* Al$_{2}$O$_{3}$ in R3m, No. 160, biaxially strained by +1.5% in the (0001) plane: rigid-ion Morse (force field) energy difference ΔE with respect to the unstrained lattice 6.358 meV/atom, mean biaxial stress (tension positive) 7.516 GPa